When a two-dimensional (2D) nanosheet of PtZrS<sub>2</sub>Te<sub>2</sub> is calculated with PBEsol, the average nearest-neighbor distance is 2.514 Å, the thickness t measured between outermost atomic centres is 3.366 Å, the lattice parameter a is 3.739 Å, the lattice constant b is 6.127 Å and the average nearest-neighbor distance at the 3-coordinate Zr site is 2.494 Å.